DFT results

a free-standing (001) slab of antipolar orthorhombic (Pbca) ZrO2 with 6 cation layers (indexed on a 10.1 × 5.3 × 5.1 Å cell, bare, doped with 2 N for O and 1 O vacancy per 53 Å² cell, dopants in the middle layers) was studied in r2SCAN on r2SCAN+rVV10 geometries (remark: not checked against measurements; the doped film is only metastable; includes a rearrangement of a face), where its solution energy (taking up NH3 and giving off H2O) equals 3.010 eV per N and its magnitude of the change on doping in the vacuum-level step equals 0.76 eV.